Computed values

IrNi6CuAg4 in Imm2, no. 44
functional: r2SCAN
remark: doubtful
energy of mixing from IrNi6Cu5 and IrNi6Ag5 in the Immm structure: 30.33 meV/atom